Simulation summary

Formula, Method, Directionally averaged hole effective mass (harmonic mean) [mₑ], Maximum phonon frequency at Γ (simulation cell) [cm⁻¹]
zinc-blende MgTe, PBEsol, 0.404, 282.2